Task: estimate the r2SCAN result for orthorhombic CdK2CsF5 in Immm, orthorhombic.
Answer: polycrystalline shear modulus in the Voigt-Reuss-Hill approximation 17.52 GPa, Young's modulus (Voigt–Reuss–Hill average) 45.91 GPa, Poisson's ratio from the Hill-averaged bulk and shear moduli 0.310, speed of sound (longitudinal, polycrystalline) 4.014 km/s, transverse acoustic velocity vT in polycrystalline form 2.104 km/s and θD from the mean sound velocity 260.2 K

Q: What does CHGNet 0.3.0+D3(BJ) (machine-learned potential) give for monoclinic MoHfO5 in C2/c, monoclinic?
A: The polycrystalline shear modulus in the Voigt-Reuss-Hill approximation is 21.41 GPa, the Young's modulus (Voigt–Reuss–Hill average) is 54.42 GPa, the highest zone-center phonon frequency of the computed cell is 940.8 1/cm, the Poisson's ratio from the Hill-averaged bulk and shear moduli is 0.271, the speed of sound (longitudinal, polycrystalline) is 3.603 km/s and the transverse acoustic velocity vT in polycrystalline form is 2.019 km/s.

Task: estimate the rigid-ion Morse (force field) result for Zr3GeO8 in P-43m.
Answer: polycrystalline shear modulus in the Voigt-Reuss-Hill approximation 89.04 GPa, Young's modulus (Voigt–Reuss–Hill average) 239.4 GPa, highest zone-center phonon frequency of the computed cell 900.8 1/cm, Poisson's ratio from the Hill-averaged bulk and shear moduli 0.344, speed of sound (longitudinal, polycrystalline) 7.913 km/s and transverse acoustic velocity vT in polycrystalline form 3.855 km/s

Q: What does SevenNet-0 (machine-learned potential) give for tetragonal Pt4Ta in I4/m, tetragonal?
A: The polycrystalline shear modulus in the Voigt-Reuss-Hill approximation is 40.57 GPa, the Young's modulus (Voigt–Reuss–Hill average) is 115.4 GPa, the elastic constant C11 is 290.3 GPa, the elastic constant C12 is 227.8 GPa, the elastic constant C13 is 231.9 GPa and the elastic constant C33 is 262.1 GPa.